First-principles data

crystal	symmetry	case	method	remark	apparent Hall density at T = 295 K based on the magnitude of the average RH [×10²² cm⁻³]	μ_Hall/ℓ (T = 295 K, MFP ℓ in nm) [cm² V⁻¹ s⁻¹]
V₂GaC MAX phase	-	geometry optimized at the r²SCAN level	r2SCAN with spin–orbit coupling + Boltzmann transport with a constant mean free path	the same calculation in r2SCAN missed its lab check	6.36	0.825
ZrCuGeAs	P4/nmm, No. 129	geometry optimized at the r²SCAN level	HSE06 + Boltzmann transport with a constant mean free path	the same calculation in r2SCAN missed its lab check; so anisotropic that a polycrystal's value can lie far from the mean	0.485	3.35